DFT results

amorphous InZnO_x (In/Zn = 2/1), In atom (neighbours O at 2.09, 2.11, 2.16, 2.20 and 2.25 Å; nearest metal In at 3.20 Å; 3.62 Å from the defect) at an O vacancy holding one H (charge 0; as H on metal; the missing O was bonded to 3 In; nearest metals In at 2.0 Å, In at 2.0 Å, In at 2.7 Å, In at 3.4 Å and In at 3.5 Å) by HSE06 on r2SCAN geometries (remark: a learned potential made the glass; it may ionize in a larger cell; this form is never the stable one in HSE06) -> spin-up minus spin-down s-electron count in the atomic PAW sphere 0.002 electrons, p-projected spin density integrated over the atomic PAW sphere 0.001 electrons, d component of the site-projected spin magnetisation (PAW sphere) 0.001 electrons
the reaction CHCO* → CHC* + O* on Ir(111) by RPBE//rev-vdW-DF2 -> activation barrier relative to the adsorbed reactant 2.25 eV